Relaxed structures from a DFT study of Pb substituting for Cu at the Σ9 (221)[1-10] symmetric tilt grain boundary in fcc Cu; one Pb atom per 0.39 nm² of boundary, pulled along its normal at 0 K with the lateral lattice held, 80-site bicrystal 5.1 Å across at its narrowest with boundaries 12 Å apart

They can include metastable forms, forms that only their symmetry keeps from distorting, and reference structures, such as a clean host or a free molecule. Many lattices were held, and may come from another functional. Learned potentials proposed many of the starting structures, and made any amorphous part.

A periodic cell (78 Cu and 2 Pb atoms), relaxed in r2SCAN with the lattice held, which leaves a compressive stress of 4.2 GPa along z:
80
Lattice="5.0669 0 0 2.5334 7.6003 0 0 0 24.3946" pbc="T T T"
Cu 2.559 0.578 0.581
Cu 4.983 0.575 0.584
Pb 1.232 2.832 0.658
Cu 3.767 2.857 1.072
Cu 2.551 5.152 1.592
Cu 5.043 5.155 1.595
Cu 3.785 7.13 2.351
Cu 6.317 7.106 2.366
Cu 2.531 1.636 2.894
Cu 5.04 1.637 2.894
Cu 3.793 3.805 3.391
Cu 6.33 3.806 3.405
Cu 2.526 5.877 4.056
Cu 5.057 5.876 4.056
Cu 1.261 0.409 4.665
Cu 3.793 0.406 4.675
Cu 2.529 2.535 5.194
Cu 5.064 2.537 5.194
Cu 3.798 4.641 5.789
Cu 6.328 4.643 5.793
Cu 2.532 6.755 6.407
Cu 5.063 6.757 6.411
Cu 1.263 1.261 7.006
Cu 3.799 1.263 7.007
Cu 2.534 3.393 7.525
Cu 5.067 3.389 7.535
Cu 3.803 5.523 8.144
Cu 6.334 5.522 8.145
Cu 2.531 7.592 8.795
Cu 5.067 7.593 8.809
Cu 1.287 2.162 9.306
Cu 3.795 2.162 9.306
Cu 2.542 4.293 9.834
Cu 5.075 4.269 9.849
Cu 3.818 6.243 10.607
Cu 6.31 6.246 10.61
Cu 2.558 0.941 11.127
Pb 5.094 0.967 11.542
Cu 1.343 3.224 11.617
Cu 3.767 3.221 11.619
Cu 5.039 6.642 12.726
Cu 2.499 6.429 12.795
Cu 3.797 4.612 13.453
Cu 6.264 4.611 13.45
Cu 2.515 2.458 13.747
Cu 5.046 2.504 13.847
Cu 1.242 0.382 14.41
Cu 3.785 0.382 14.407
Cu 5.045 5.929 15.123
Cu 2.513 5.899 15.157
Cu 1.258 3.742 15.678
Cu 3.784 3.741 15.68
Cu 2.522 1.647 16.173
Cu 5.054 1.644 16.201
Cu 6.322 7.191 16.845
Cu 3.789 7.19 16.852
Cu 2.53 5.048 17.435
Cu 5.061 5.054 17.418
Cu 1.268 2.928 17.993
Cu 3.796 2.929 17.998
Cu 2.535 0.872 18.598
Cu 5.064 0.873 18.603
Cu 3.804 6.347 19.177
Cu 6.335 6.352 19.161
Cu 5.075 4.211 19.743
Cu 2.542 4.209 19.751
Cu 1.277 2.156 20.395
Cu 3.809 2.154 20.423
Cu 2.547 0.059 20.915
Cu 5.072 0.059 20.917
Cu 6.351 5.501 21.438
Cu 3.819 5.471 21.472
Cu 2.545 3.418 22.188
Cu 5.089 3.419 22.186
Cu 1.284 1.297 22.748
Cu 3.814 1.342 22.849
Cu 2.6 6.79 23.144
Cu 5.067 6.789 23.141
Cu 6.364 4.972 23.801
Cu 3.823 4.759 23.869

A periodic cell (78 Cu and 2 Pb atoms), relaxed in r2SCAN with the lattice held, which leaves a tensile stress of 1.9 GPa along z:
80
Lattice="5.0669 0 0 2.5334 7.6003 0 0 0 25.1264" pbc="T T T"
Cu 2.543 0.485 0.605
Cu 4.968 0.473 0.608
Pb 1.21 2.768 0.628
Cu 3.747 2.855 1.203
Cu 2.539 5.124 1.643
Cu 5.038 5.124 1.647
Cu 3.776 7.106 2.462
Cu 6.307 7.088 2.473
Cu 2.517 1.614 3
Cu 5.036 1.616 2.995
Cu 3.788 3.794 3.523
Cu 6.324 3.789 3.518
Cu 2.519 5.863 4.193
Cu 5.054 5.86 4.192
Cu 1.257 0.398 4.818
Cu 3.79 0.397 4.827
Cu 2.526 2.525 5.352
Cu 5.064 2.528 5.351
Cu 3.797 4.637 5.968
Cu 6.329 4.638 5.969
Cu 2.533 6.752 6.595
Cu 5.065 6.752 6.595
Cu 1.266 1.261 7.212
Cu 3.803 1.263 7.212
Cu 2.539 3.393 7.736
Cu 5.072 3.391 7.746
Cu 3.808 5.53 8.372
Cu 6.343 5.527 8.371
Cu 0.005 0 9.047
Cu 5.075 7.595 9.041
Cu 1.292 2.174 9.567
Cu 3.81 2.176 9.564
Cu 2.554 4.302 10.09
Cu 5.085 4.284 10.101
Cu 3.825 6.264 10.919
Cu 6.324 6.265 10.923
Cu 2.576 0.935 11.36
Pb 5.113 1.023 11.933
Cu 1.358 3.316 11.957
Cu 3.783 3.307 11.959
Cu 5.037 6.67 13.108
Cu 2.492 6.452 13.194
Cu 3.789 4.619 13.902
Cu 6.262 4.618 13.902
Cu 2.51 2.478 14.178
Cu 5.04 2.51 14.304
Cu 1.24 0.384 14.882
Cu 3.779 0.385 14.882
Cu 2.51 5.913 15.626
Cu 5.041 5.939 15.593
Cu 1.254 3.75 16.17
Cu 3.782 3.751 16.17
Cu 2.52 1.648 16.67
Cu 5.053 1.645 16.703
Cu 3.789 7.187 17.377
Cu 6.321 7.188 17.372
Cu 5.06 5.056 17.942
Cu 2.528 5.052 17.955
Cu 1.268 2.926 18.529
Cu 3.797 2.927 18.533
Cu 2.536 0.867 19.158
Cu 5.065 0.868 19.161
Cu 3.806 6.338 19.748
Cu 6.338 6.342 19.736
Cu 2.546 4.206 20.319
Cu 5.078 4.207 20.313
Cu 1.28 2.149 20.988
Cu 3.813 2.146 21.021
Cu 2.551 0.042 21.52
Cu 5.078 0.043 21.521
Cu 3.827 5.455 22.098
Cu 6.358 5.481 22.065
Cu 2.555 3.409 22.81
Cu 5.094 3.41 22.809
Cu 1.295 1.283 23.385
Cu 3.824 1.315 23.513
Cu 2.608 6.775 23.788
Cu 5.081 6.774 23.788
Cu 6.377 4.942 24.499
Cu 3.831 4.724 24.584

A periodic cell (78 Cu and 2 Pb atoms), relaxed in r2SCAN with the lattice held, which leaves a tensile stress of 4.7 GPa along z:
80
Lattice="5.0669 0 0 2.5334 7.6003 0 0 0 25.8583" pbc="T T T"
Pb 5.688 2.346 0.513
Cu 4.437 7.341 0.507
Cu 6.947 7.34 0.508
Cu 3.155 3.137 1.241
Cu 1.88 5.17 1.889
Cu 4.426 5.172 1.887
Cu 3.156 7.21 2.632
Cu 5.69 7.204 2.627
Cu 1.905 1.724 3.087
Cu 4.412 1.724 3.088
Cu 3.158 3.826 3.691
Cu 5.692 3.823 3.697
Cu 4.428 5.902 4.372
Cu 6.959 5.903 4.374
Cu 3.161 0.446 4.97
Cu 0.63 0.451 4.963
Cu 1.895 2.543 5.532
Cu 4.431 2.543 5.533
Cu 3.166 4.634 6.164
Cu 5.697 4.635 6.166
Cu 4.434 6.756 6.766
Cu 6.969 6.755 6.764
Cu 0.635 1.246 7.396
Cu 3.171 1.246 7.396
Cu 1.905 3.343 7.959
Cu 4.436 3.338 7.966
Cu 3.172 5.488 8.559
Cu 5.708 5.486 8.557
Cu 4.441 7.562 9.238
Cu 6.974 7.565 9.234
Cu 3.161 2.065 9.839
Cu 5.722 2.065 9.839
Cu 1.91 4.185 10.303
Cu 4.443 4.179 10.298
Cu 3.173 6.216 11.048
Cu 5.719 6.217 11.044
Cu 1.912 0.654 11.684
Pb 4.445 1.448 12.411
Cu 3.164 4.045 12.423
Cu 5.721 4.042 12.422
Cu 3.198 6.767 13.514
Cu 5.678 6.771 13.51
Cu 1.906 4.795 14.374
Cu 4.442 4.777 14.376
Cu 3.163 2.64 14.784
Cu 5.712 2.642 14.79
Cu 1.903 0.494 15.344
Cu 4.437 0.482 15.352
Cu 3.175 6.036 16.104
Cu 5.703 6.038 16.103
Cu 1.905 3.843 16.672
Cu 4.435 3.847 16.684
Cu 0.636 1.704 17.198
Cu 3.169 1.706 17.199
Cu 4.436 7.238 17.912
Cu 6.971 7.235 17.911
Cu 3.167 5.089 18.483
Cu 5.703 5.088 18.477
Cu 1.9 2.939 19.06
Cu 4.434 2.937 19.06
Cu 0.634 0.869 19.724
Cu 3.168 0.867 19.724
Cu 4.435 6.316 20.3
Cu 6.966 6.317 20.305
Cu 3.165 4.167 20.872
Cu 5.698 4.17 20.873
Cu 1.899 2.1 21.586
Cu 4.432 2.102 21.587
Cu 3.166 7.558 22.098
Cu 5.697 7.562 22.11
Cu 1.898 5.366 22.679
Cu 4.426 5.368 22.679
Cu 3.164 3.312 23.445
Cu 5.698 3.323 23.435
Cu 1.904 1.164 23.999
Cu 4.422 1.162 23.992
Cu 3.159 6.628 24.405
Cu 5.694 6.61 24.407
Cu 1.921 4.636 25.277
Cu 4.402 4.639 25.275

A periodic cell (78 Cu and 2 Pb atoms), relaxed in r2SCAN with the lattice held, which leaves a tensile stress of 8.5 GPa along z:
80
Lattice="5.0669 0 0 2.5334 7.6003 0 0 0 26.5901" pbc="T T T"
Pb 5.685 2.207 0.517
Cu 4.434 7.1 0.504
Cu 6.956 7.091 0.506
Cu 3.155 3.082 1.349
Cu 1.882 5.093 2.016
Cu 4.436 5.096 2.011
Cu 3.161 7.191 2.695
Cu 5.695 7.187 2.688
Cu 1.905 1.71 3.23
Cu 4.419 1.71 3.23
Cu 3.164 3.802 3.845
Cu 5.696 3.804 3.872
Cu 4.432 5.897 4.503
Cu 6.964 5.899 4.505
Cu 0.633 0.439 5.097
Cu 3.165 0.433 5.104
Cu 1.901 2.537 5.716
Cu 4.435 2.537 5.716
Cu 3.171 4.635 6.347
Cu 5.702 4.638 6.355
Cu 4.436 6.758 6.946
Cu 6.972 6.755 6.938
Cu 0.639 1.257 7.576
Cu 3.173 1.256 7.576
Cu 1.909 3.361 8.188
Cu 4.44 3.354 8.196
Cu 3.175 5.496 8.79
Cu 5.71 5.494 8.789
Cu 4.443 7.591 9.448
Cu 6.977 7.59 9.421
Cu 3.167 2.083 10.061
Cu 5.72 2.083 10.062
Cu 1.911 4.207 10.605
Cu 4.444 4.202 10.598
Cu 3.17 6.298 11.282
Cu 5.723 6.301 11.277
Cu 1.915 0.712 11.943
Pb 4.452 1.59 12.774
Cu 3.169 4.295 12.79
Cu 5.714 4.304 12.788
Cu 3.198 6.804 13.853
Cu 5.684 6.809 13.852
Cu 1.906 4.845 14.838
Cu 4.441 4.83 14.843
Cu 3.167 2.679 15.27
Cu 5.708 2.68 15.279
Cu 1.903 0.501 15.775
Cu 4.437 0.494 15.776
Cu 3.173 6.07 16.607
Cu 5.702 6.072 16.608
Cu 1.904 3.869 17.169
Cu 4.434 3.872 17.183
Cu 0.635 1.703 17.683
Cu 3.168 1.705 17.683
Cu 4.435 7.253 18.454
Cu 6.97 7.251 18.45
Cu 3.166 5.094 19.015
Cu 5.702 5.093 19.011
Cu 1.9 2.931 19.581
Cu 4.434 2.929 19.58
Cu 0.633 0.873 20.302
Cu 3.167 0.87 20.301
Cu 4.434 6.308 20.866
Cu 6.965 6.309 20.87
Cu 3.166 4.149 21.428
Cu 5.697 4.151 21.431
Cu 1.899 2.097 22.199
Cu 4.432 2.098 22.198
Cu 3.167 7.529 22.699
Cu 5.697 7.533 22.713
Cu 1.899 5.33 23.274
Cu 4.428 5.332 23.275
Cu 3.165 3.3 24.107
Cu 5.698 3.308 24.107
Cu 1.901 1.122 24.61
Cu 4.427 1.121 24.601
Cu 3.161 6.571 25.039
Cu 5.696 6.556 25.044
Cu 1.918 4.591 26.031
Cu 4.404 4.596 26.029

A periodic cell (78 Cu and 2 Pb atoms), relaxed in r2SCAN with the lattice held, which leaves a tensile stress of 11.5 GPa along z:
80
Lattice="5.0669 0 0 2.5334 7.6003 0 0 0 27.3219" pbc="T T T"
Pb 5.692 2.1 0.538
Cu 4.433 6.922 0.517
Cu 6.962 6.913 0.519
Cu 3.166 3.021 1.466
Cu 1.893 5.027 2.141
Cu 4.449 5.029 2.134
Cu 3.172 7.159 2.764
Cu 5.704 7.154 2.757
Cu 1.915 1.678 3.376
Cu 4.431 1.678 3.375
Cu 3.175 3.772 3.993
Cu 5.707 3.775 4.033
Cu 4.442 5.883 4.637
Cu 6.975 5.886 4.638
Cu 0.643 0.418 5.241
Cu 3.175 0.411 5.252
Cu 1.911 2.525 5.892
Cu 4.444 2.524 5.893
Cu 3.181 4.632 6.526
Cu 5.711 4.635 6.537
Cu 4.445 6.755 7.129
Cu 6.982 6.752 7.118
Cu 0.648 1.263 7.76
Cu 3.181 1.262 7.762
Cu 1.916 3.376 8.403
Cu 4.448 3.369 8.414
Cu 3.182 5.504 9.018
Cu 5.716 5.502 9.018
Cu 4.45 0.012 9.621
Cu 1.915 0.016 9.661
Cu 3.174 2.11 10.279
Cu 5.724 2.111 10.279
Cu 1.915 4.234 10.899
Cu 4.448 4.23 10.893
Cu 3.172 6.36 11.52
Cu 5.728 6.365 11.513
Cu 1.915 0.77 12.188
Pb 4.454 1.698 13.113
Cu 3.174 4.472 13.141
Cu 5.713 4.484 13.138
Cu 3.198 6.876 14.22
Cu 5.687 6.882 14.221
Cu 1.907 4.907 15.268
Cu 4.441 4.892 15.273
Cu 3.17 2.727 15.764
Cu 5.705 2.727 15.772
Cu 1.903 0.521 16.218
Cu 4.437 0.517 16.211
Cu 3.172 6.104 17.104
Cu 5.701 6.107 17.107
Cu 1.903 3.907 17.657
Cu 4.434 3.909 17.673
Cu 0.635 1.714 18.166
Cu 3.167 1.715 18.165
Cu 4.433 7.274 18.996
Cu 6.969 7.273 18.991
Cu 3.165 5.105 19.543
Cu 5.7 5.104 19.541
Cu 1.898 2.929 20.094
Cu 4.432 2.926 20.092
Cu 0.63 0.881 20.882
Cu 3.165 0.877 20.881
Cu 4.431 6.302 21.431
Cu 6.963 6.303 21.434
Cu 3.164 4.132 21.979
Cu 5.694 4.134 21.983
Cu 1.896 2.092 22.808
Cu 4.428 2.092 22.808
Cu 3.163 7.497 23.302
Cu 5.694 7.499 23.317
Cu 1.897 5.3 23.868
Cu 4.427 5.302 23.871
Cu 3.163 3.284 24.757
Cu 5.695 3.288 24.763
Cu 1.896 1.078 25.209
Cu 4.428 1.078 25.202
Cu 3.161 6.513 25.704
Cu 5.695 6.498 25.709
Cu 1.914 4.521 26.754
Cu 4.404 4.524 26.754

A periodic cell (78 Cu and 2 Pb atoms), relaxed in r2SCAN with the lattice held, which leaves a tensile stress of 10.5 GPa along z:
80
Lattice="5.0669 0 0 2.5334 7.6003 0 0 0 28.0538" pbc="T T T"
Cu 6.957 7.039 0.414
Cu 4.434 7.051 0.408
Pb 5.696 2.129 0.535
Cu 3.167 3.177 1.422
Cu 1.891 5.208 2.069
Cu 4.443 5.212 2.056
Cu 3.165 7.364 2.663
Cu 5.697 7.358 2.654
Cu 1.908 1.877 3.324
Cu 4.422 1.876 3.329
Cu 3.169 3.989 3.914
Cu 5.698 3.992 3.945
Cu 4.433 6.116 4.539
Cu 6.966 6.121 4.541
Cu 0.634 0.632 5.184
Cu 3.165 0.626 5.194
Cu 1.903 2.767 5.797
Cu 4.436 2.765 5.808
Cu 3.17 4.898 6.413
Cu 5.704 4.901 6.422
Cu 4.436 6.984 7.088
Cu 6.972 6.991 7.088
Cu 0.64 1.527 7.662
Cu 3.172 1.527 7.664
Cu 1.908 3.674 8.257
Cu 4.439 3.68 8.269
Cu 3.165 5.734 9.015
Cu 5.715 5.732 9.011
Cu 1.908 0.286 9.528
Cu 4.442 0.309 9.56
Cu 3.176 2.489 10.089
Cu 5.707 2.49 10.087
Cu 4.44 4.534 11.014
Cu 1.907 4.492 11.099
Cu 3.173 6.661 11.43
Cu 5.71 6.661 11.426
Cu 1.905 1.218 11.815
Pb 4.437 2.227 12.788
Cu 3.174 5.006 13.418
Cu 5.704 5.013 13.42
Cu 3.175 6.525 15.447
Cu 5.711 6.526 15.451
Cu 1.908 4.402 15.793
Cu 4.442 4.386 15.756
Cu 3.176 2.354 16.658
Cu 5.707 2.353 16.66
Cu 1.908 0.228 17.235
Cu 4.442 0.231 17.239
Cu 3.176 5.683 17.816
Cu 5.706 5.682 17.819
Cu 1.907 3.587 18.446
Cu 4.44 3.588 18.45
Cu 0.641 1.455 19.111
Cu 3.173 1.457 19.11
Cu 4.439 6.937 19.727
Cu 6.974 6.937 19.724
Cu 3.171 4.81 20.311
Cu 5.704 4.809 20.308
Cu 1.903 2.699 20.962
Cu 4.438 2.697 20.961
Cu 0.637 0.602 21.621
Cu 3.171 0.602 21.621
Cu 4.437 6.051 22.184
Cu 6.968 6.053 22.183
Cu 3.17 3.928 22.805
Cu 5.701 3.93 22.808
Cu 1.903 1.864 23.546
Cu 4.435 1.864 23.549
Cu 3.169 7.294 24.038
Cu 5.701 7.299 24.051
Cu 1.902 5.128 24.649
Cu 4.432 5.128 24.652
Cu 3.168 3.099 25.482
Cu 5.702 3.105 25.488
Cu 1.902 0.917 25.961
Cu 4.432 0.917 25.961
Cu 3.163 6.384 26.426
Cu 5.698 6.368 26.431
Cu 1.922 4.436 27.449
Cu 4.406 4.438 27.449

A periodic cell (78 Cu and 2 Pb atoms), relaxed in r2SCAN with the lattice held, which leaves a tensile stress of 11.7 GPa along z:
80
Lattice="5.0669 0 0 2.5334 7.6003 0 0 0 27.6879" pbc="T T T"
Cu 4.45 6.797 0.415
Cu 6.974 6.79 0.42
Pb 0.636 1.877 0.679
Cu 3.178 2.967 1.637
Cu 1.901 5.028 2.242
Cu 4.451 5.031 2.238
Cu 3.179 7.166 2.769
Cu 5.711 7.164 2.751
Cu 1.92 1.653 3.5
Cu 4.437 1.652 3.499
Cu 3.179 3.766 4.103
Cu 5.711 3.767 4.128
Cu 4.447 5.894 4.696
Cu 6.977 5.896 4.697
Cu 0.646 0.398 5.338
Cu 3.178 0.393 5.35
Cu 1.912 2.516 5.991
Cu 4.447 2.516 5.991
Cu 3.182 4.634 6.608
Cu 5.712 4.636 6.617
Cu 4.446 6.739 7.231
Cu 6.982 6.737 7.222
Cu 0.647 1.258 7.845
Cu 3.183 1.258 7.846
Cu 1.915 3.381 8.487
Cu 4.447 3.377 8.5
Cu 3.18 5.481 9.143
Cu 5.717 5.479 9.144
Cu 1.914 0.011 9.732
Cu 4.449 0.009 9.709
Cu 3.17 2.125 10.338
Cu 5.72 2.126 10.337
Cu 1.912 4.214 11.093
Cu 4.445 4.212 11.073
Cu 3.174 6.348 11.6
Cu 5.724 6.356 11.597
Cu 1.903 0.818 12.196
Pb 4.443 1.923 13.158
Cu 3.161 4.597 13.432
Cu 5.705 4.606 13.428
Cu 3.18 7.067 14.09
Cu 5.676 7.071 14.092
Cu 1.893 5.361 15.546
Cu 4.428 5.352 15.559
Cu 3.159 3.049 15.79
Cu 5.694 3.049 15.796
Cu 1.892 0.626 16.046
Cu 4.427 0.619 16.049
Cu 3.158 6.475 17.531
Cu 5.689 6.473 17.533
Cu 1.893 4.09 17.785
Cu 4.425 4.093 17.801
Cu 0.631 1.708 18.005
Cu 3.161 1.71 18.006
Cu 4.423 7.569 19.524
Cu 6.961 7.567 19.519
Cu 3.163 5.175 19.771
Cu 5.697 5.17 19.771
Cu 1.901 2.776 20.01
Cu 4.436 2.771 20.009
Cu 0.628 1.047 21.516
Cu 3.163 1.042 21.516
Cu 4.433 6.244 21.755
Cu 6.966 6.248 21.756
Cu 3.173 3.849 22.003
Cu 5.703 3.852 22.008
Cu 1.902 2.105 23.518
Cu 4.432 2.107 23.519
Cu 3.172 7.323 23.726
Cu 5.704 7.325 23.742
Cu 1.91 4.944 23.994
Cu 4.441 4.943 23.997
Cu 3.172 3.184 25.476
Cu 5.705 3.193 25.474
Cu 1.907 0.765 25.735
Cu 4.438 0.764 25.729
Cu 3.176 6.062 25.971
Cu 5.71 6.053 25.984
Cu 1.924 4.332 27.431
Cu 4.419 4.335 27.431

A periodic cell (78 Cu and 2 Pb atoms), relaxed in r2SCAN with the lattice held, which leaves a tensile stress of 12.4 GPa along z:
80
Lattice="5.0669 0 0 2.5334 7.6003 0 0 0 27.8708" pbc="T T T"
Cu 4.45 6.768 0.411
Cu 6.974 6.763 0.415
Pb 0.64 1.852 0.687
Cu 3.18 2.955 1.669
Cu 1.902 5.02 2.263
Cu 4.451 5.024 2.258
Cu 3.179 7.162 2.785
Cu 5.711 7.16 2.765
Cu 1.92 1.646 3.537
Cu 4.437 1.645 3.537
Cu 3.178 3.764 4.134
Cu 5.711 3.766 4.16
Cu 4.446 5.895 4.724
Cu 6.976 5.898 4.725
Cu 0.645 0.396 5.38
Cu 3.178 0.391 5.393
Cu 1.911 2.518 6.031
Cu 4.445 2.518 6.031
Cu 3.18 4.639 6.646
Cu 5.711 4.641 6.655
Cu 4.444 6.741 7.279
Cu 6.981 6.739 7.271
Cu 0.645 1.262 7.893
Cu 3.18 1.262 7.895
Cu 1.913 3.39 8.531
Cu 4.445 3.385 8.545
Cu 3.178 5.486 9.201
Cu 5.714 5.483 9.201
Cu 1.913 0.017 9.791
Cu 4.447 0.015 9.766
Cu 3.169 2.136 10.389
Cu 5.719 2.137 10.387
Cu 4.444 4.221 11.142
Cu 1.911 4.222 11.162
Cu 3.174 6.357 11.667
Cu 5.724 6.365 11.664
Cu 1.902 0.828 12.255
Pb 4.442 1.938 13.238
Cu 3.158 4.621 13.518
Cu 5.7 4.628 13.514
Cu 3.183 7.083 14.173
Cu 5.678 7.086 14.175
Cu 1.894 5.376 15.649
Cu 4.429 5.367 15.663
Cu 3.162 3.057 15.908
Cu 5.696 3.058 15.913
Cu 1.896 0.62 16.152
Cu 4.43 0.614 16.151
Cu 3.162 6.475 17.656
Cu 5.693 6.474 17.658
Cu 1.897 4.094 17.904
Cu 4.429 4.097 17.921
Cu 0.635 1.701 18.117
Cu 3.166 1.703 18.118
Cu 4.428 7.569 19.66
Cu 6.965 7.566 19.655
Cu 3.167 5.167 19.903
Cu 5.701 5.161 19.903
Cu 1.904 2.762 20.133
Cu 4.438 2.756 20.132
Cu 0.631 1.039 21.666
Cu 3.166 1.034 21.666
Cu 4.436 6.23 21.895
Cu 6.969 6.235 21.896
Cu 3.176 3.828 22.138
Cu 5.705 3.83 22.143
Cu 1.905 2.092 23.679
Cu 4.435 2.094 23.681
Cu 3.174 7.3 23.878
Cu 5.706 7.302 23.895
Cu 1.911 4.922 24.14
Cu 4.443 4.92 24.142
Cu 3.175 3.175 25.645
Cu 5.707 3.181 25.645
Cu 1.908 0.738 25.891
Cu 4.441 0.737 25.886
Cu 3.177 6.027 26.136
Cu 5.711 6.019 26.15
Cu 1.926 4.306 27.623
Cu 4.421 4.308 27.623

A periodic cell (78 Cu and 2 Pb atoms), relaxed in PBEsol with the lattice held, which leaves a compressive stress of 4.1 GPa along z:
80
Lattice="5.0476 0 0 2.5238 7.5715 0 0 0 24.3021" pbc="T T T"
Cu 2.539 0.573 0.579
Cu 4.96 0.567 0.582
Pb 1.217 2.82 0.649
Cu 3.744 2.838 1.044
Cu 2.539 5.136 1.575
Cu 5.023 5.141 1.578
Cu 3.766 7.106 2.342
Cu 6.289 7.081 2.357
Cu 2.517 1.634 2.876
Cu 5.016 1.636 2.875
Cu 3.776 3.792 3.363
Cu 6.303 3.794 3.382
Cu 2.514 5.855 4.037
Cu 5.035 5.854 4.038
Cu 1.253 0.411 4.643
Cu 3.776 0.408 4.654
Cu 2.517 2.529 5.169
Cu 5.043 2.531 5.169
Cu 3.781 4.625 5.763
Cu 6.302 4.628 5.768
Cu 2.521 6.733 6.379
Cu 5.042 6.736 6.384
Cu 1.257 1.259 6.977
Cu 3.783 1.26 6.978
Cu 2.523 3.382 7.494
Cu 5.046 3.378 7.504
Cu 3.789 5.507 8.109
Cu 6.31 5.506 8.11
Cu 5.048 7.569 8.784
Cu 7.569 7.567 8.765
Cu 1.282 2.154 9.271
Cu 3.781 2.155 9.271
Cu 2.534 4.28 9.79
Cu 5.057 4.255 9.805
Cu 3.805 6.22 10.57
Cu 6.288 6.224 10.572
Cu 2.55 0.952 11.103
Pb 5.075 0.969 11.498
Cu 1.336 3.22 11.565
Cu 3.757 3.217 11.568
Cu 2.494 6.408 12.74
Cu 5.025 6.622 12.676
Cu 3.787 4.598 13.398
Cu 6.245 4.598 13.394
Cu 2.51 2.445 13.674
Cu 5.031 2.498 13.788
Cu 1.239 0.384 14.345
Cu 3.776 0.385 14.341
Cu 2.508 5.88 15.094
Cu 5.03 5.91 15.063
Cu 1.259 3.729 15.613
Cu 3.773 3.729 15.616
Cu 2.516 1.643 16.104
Cu 5.038 1.641 16.133
Cu 3.778 7.166 16.782
Cu 6.301 7.167 16.775
Cu 5.045 5.036 17.349
Cu 2.524 5.031 17.365
Cu 1.266 2.918 17.92
Cu 3.786 2.919 17.926
Cu 2.528 0.87 18.523
Cu 5.047 0.871 18.529
Cu 3.793 6.325 19.1
Cu 6.314 6.329 19.084
Cu 2.536 4.194 19.674
Cu 5.06 4.195 19.667
Cu 1.275 2.148 20.316
Cu 3.797 2.146 20.345
Cu 2.54 0.061 20.834
Cu 5.054 0.06 20.837
Cu 3.809 5.451 21.386
Cu 6.331 5.481 21.355
Cu 2.538 3.404 22.108
Cu 5.074 3.405 22.104
Cu 1.281 1.291 22.661
Cu 3.801 1.344 22.775
Cu 2.597 6.763 23.055
Cu 5.055 6.763 23.051
Cu 6.345 4.952 23.709
Cu 3.813 4.739 23.773

A periodic cell (78 Cu and 2 Pb atoms), relaxed in PBEsol with the lattice held, which leaves a tensile stress of 1.0 GPa along z:
80
Lattice="5.0476 0 0 2.5238 7.5715 0 0 0 25.0311" pbc="T T T"
Cu 1.907 0.112 0.543
Cu 4.375 0.13 0.544
Pb 5.674 2.544 0.524
Cu 3.149 3.149 1.123
Cu 1.884 5.253 1.729
Cu 4.404 5.253 1.733
Cu 3.143 7.219 2.55
Cu 5.667 7.204 2.555
Cu 1.904 1.755 2.935
Cu 4.39 1.755 2.936
Cu 3.145 3.879 3.517
Cu 5.671 3.869 3.498
Cu 4.408 5.928 4.225
Cu 6.93 5.928 4.227
Cu 0.625 0.524 4.811
Cu 3.147 0.519 4.821
Cu 1.884 2.61 5.334
Cu 4.412 2.61 5.334
Cu 3.149 4.687 5.97
Cu 5.67 4.686 5.968
Cu 4.41 6.817 6.568
Cu 6.936 6.816 6.564
Cu 0.624 1.33 7.199
Cu 3.151 1.331 7.201
Cu 1.888 3.415 7.724
Cu 4.41 3.411 7.735
Cu 3.152 5.571 8.31
Cu 5.675 5.57 8.307
Cu 1.89 0.067 9.011
Cu 4.412 0.069 9.004
Cu 3.134 2.178 9.615
Cu 5.691 2.178 9.612
Cu 1.892 4.308 9.999
Cu 4.417 4.29 10.008
Cu 3.161 6.267 10.759
Cu 5.671 6.27 10.757
Cu 1.887 0.798 11.46
Cu 3.121 3.55 11.934
Cu 5.716 3.535 11.934
Pb 4.411 1.15 11.998
Cu 3.19 6.647 13.147
Cu 5.638 6.648 13.145
Cu 4.416 4.595 13.746
Cu 1.89 4.625 13.753
Cu 3.136 2.487 14.25
Cu 5.687 2.487 14.255
Cu 1.889 0.401 14.87
Cu 4.411 0.383 14.892
Cu 3.154 5.867 15.519
Cu 5.671 5.869 15.517
Cu 1.889 3.734 16.081
Cu 4.41 3.734 16.084
Cu 0.626 1.635 16.655
Cu 3.149 1.637 16.655
Cu 4.412 7.121 17.291
Cu 6.936 7.116 17.296
Cu 3.15 4.998 17.87
Cu 5.674 4.999 17.864
Cu 1.888 2.887 18.459
Cu 4.412 2.886 18.459
Cu 0.626 0.807 19.07
Cu 3.15 0.806 19.07
Cu 4.412 6.262 19.654
Cu 6.935 6.262 19.66
Cu 3.15 4.142 20.237
Cu 5.673 4.146 20.232
Cu 1.888 2.059 20.877
Cu 4.412 2.06 20.877
Cu 3.151 7.527 21.435
Cu 5.673 7.529 21.44
Cu 1.89 5.389 22.008
Cu 4.407 5.391 22.006
Cu 5.674 3.311 22.649
Cu 3.149 3.294 22.67
Cu 1.898 1.204 23.273
Cu 4.401 1.204 23.269
Cu 5.671 6.638 23.757
Cu 3.144 6.664 23.762
Cu 1.919 4.624 24.402
Cu 4.377 4.627 24.402
